1. MoRu₄Co₃ (Cmm2): DFT (r2SCAN) density of states within about 0.2 eV of the Fermi energy 0.987 states/eV per atom, spin polarisation near the Fermi level -6.17 %, maximum local spin moment 1.459 μB
2. Sc₃Al (Pm-3m), on the lattice of Sc3Sn: HSEsol density of states within about 0.2 eV of the Fermi energy 1.109 states/eV per atom, Fermi velocity averaged over the Fermi surface 3.341 10⁵ m/s, Hill shear modulus 41.76 GPa, aggregate Young's modulus Y (VRH) 101.3 GPa, elastic modulus C11 99.83 GPa, elastic modulus C12 38.11 GPa
3. Ti₂AlN MAX phase, -1.6% uniaxial strain along [0001]: rSCAN density of states within about 0.2 eV of the Fermi energy 0.442 states/eV per atom
4. Nb₃TiB₂Sn₂ (P3m1): DFT (PBEsol) density of states within about 0.2 eV of the Fermi energy 0.476 states/eV per atom, Hill shear modulus 87.22 GPa, aggregate Young's modulus Y (VRH) 220.2 GPa, elastic modulus C11 241.6 GPa, elastic modulus C12 98.91 GPa, elastic modulus C13 112.2 GPa
5. Fe₇Al (Fm-3m): PBEsol+SOC density of states within about 0.2 eV of the Fermi energy 1.009 states/eV per atom, maximum local spin moment 2.404 μB, largest magnitude of the atomic orbital moment μ_L 0.088 μB
6. Sr₄O₃ (R-3m), at 4 GPa: DFT (LDA) density of states within about 0.2 eV of the Fermi energy 0.347 states/eV per atom
7. Ba₂Pd₆GaAs (R-3m), -0.5% uniaxial strain along [0001]: AM05 (remark: doubtful: the average over energy may be far from the value at the Fermi level itself, and can even change the other way) density of states within about 0.2 eV of the Fermi energy 0.307 states/eV per atom
8. TaPt₆Sn (P4/mmm), -3% biaxial strain in the (001) plane: DFT (LDA) density of states within about 0.2 eV of the Fermi energy 0.617 states/eV per atom
9. CaCuSb (P6₃/mmc): DFT (PBEsol) density of states within about 0.2 eV of the Fermi energy 0.164 states/eV per atom
10. CaTeSe2 (P4mm), on the lattice of BaTeSe2: DFT (LDA) (remark: doubtful: the k-mesh, or the interpolation on it, may be too coarse) density of states within about 0.2 eV of the Fermi energy 0.011 states/eV per atom
11. Ti₅Ta (P-62m): WC density of states within about 0.2 eV of the Fermi energy 1.524 states/eV per atom
12. Ca₂Co₃Cd (R-3m), spins parallel: HISS density of states within about 0.2 eV of the Fermi energy 0.268 states/eV per atom, spin polarisation near the Fermi level 59.63 %, maximum local spin moment 1.891 μB